Formula, System, Method, Remark, Isotropic hyperfine interaction constant of the ¹⁷O nucleus [MHz], Principal ¹⁷O HFCC (smallest in magnitude) [MHz], ¹⁷O hyperfine coupling Ayy (intermediate-magnitude principal value) [MHz], Largest-magnitude principal value of the ¹⁷O hyperfine tensor [MHz]
amorphous InGaZnO4 of low density (5.53 g/cm³), "O atom (neighbours Ga at 1.92 Å (which has 4 O), Zn at 1.97 Å (4 O), Zn at 2.04 Å (3 O), In at 2.17 Å (5 O); 3.02 Å from the defect) at an O vacancy with one H 2.6 Å away (charge 0; as H on metal; the missing O was bonded to 1 Ga and 3 Zn; the metals nearest to the vacant site are Ga at 2.0 Å, Zn at 2.3 Å, Zn at 2.6 Å, Zn at 2.8 Å and Zn at 3.3 Å)", HSE06 on r²SCAN geometries, not checked against measurements; a learned potential made the glass; the structure isn't a minimum in HSE06; it may ionize in a larger cell; this form is never the stable one in HSE06, -103, -94.0, -95.0, -120